formula, space group, functional, remark, hole effective mass (harmonic mean over directions) [m_e]
Li2PbSSe2, Cmc21, rSCAN, -, 0.914
In2SSe2, Imm2, DFT (r2SCAN), doubtful, 1.290